Calculated properties

1. In₂MoS₂ in P6₃/mmc: rVV10 E_f -0.5 eV atom⁻¹
2. ZnTcO3 in R3c: DFT-r2SCAN E_f -1.6 eV atom⁻¹
3. nitric acid monohydrate in R3̄: r2SCAN+rVV10 E_f -0.7 eV atom⁻¹
4. CuCd3AlTe5 in P1: r2SCAN+rVV10 E_f -0.5 eV atom⁻¹
5. MnRuAl₂ in Fm3̄m: DFT-r2SCAN E_f -0.5 eV atom⁻¹
6. TaSi in Pnma: DFT-r2SCAN E_f -0.4 eV atom⁻¹
7. KCu₂ScB₂S₆ in P3̄: HSEsol E_f -0.9 eV atom⁻¹
8. La₄As₂O₄S₅ in P1: r2SCAN+rVV10 E_f -2.4 eV atom⁻¹
9. LuMg₂S₃ in P3̄m1: r2SCAN+rVV10 E_f -1.8 eV atom⁻¹
10. Cu₂CdSnSe₂S₂ in C2: DFT-r2SCAN E_f -0.5 eV atom⁻¹
11. InGa2As3 in I-4m2: r2SCAN+rVV10 E_f -0.4 eV atom⁻¹
12. ScCuBe4 in Cmmm: DFT-PBEsol E_f -0.2 eV atom⁻¹
13. Hf₂TiO₆ in Pbcn: DFT-r2SCAN E_f -3.7 eV atom⁻¹
14. ThCoGe in Pnma: DFT-r2SCAN E_f -0.6 eV atom⁻¹
15. CsCaWReO₈ in P2/c: DFT-r2SCAN E_f -2.4 eV atom⁻¹
16. half-Heusler TaCoSn: DFT-r2SCAN E_f -0.2 eV atom⁻¹
17. HgZnSnS₄ in I4̄: r2SCAN+rVV10 E_f -0.5 eV atom⁻¹
18. cesium lithium tungstate in I4̄: DFT-HSE06 E_f -2.3 eV atom⁻¹
19. TlScZr₂Se₆ in R3̄: r2SCAN+rVV10 E_f -1.5 eV atom⁻¹
20. Co₂BeSi in Fm3̄m: DFT-r2SCAN E_f -0.5 eV atom⁻¹
21. La₂AlI₃ in P4/nmm: DFT-r2SCAN E_f -1.2 eV atom⁻¹
22. LiGaTi₂O₆ in Cm: DFT-PBEsol E_f -2.7 eV atom⁻¹
23. wurtzite MgS in P63mc: DFT-r2SCAN E_f -1.7 eV atom⁻¹; vs expt.: MgS (rock salt, Fm-3m): formation enthalpy = -346 kJ/mol
24. InMo₃Te₃ in P6₃/m: r2SCAN+rVV10 E_f -0.3 eV atom⁻¹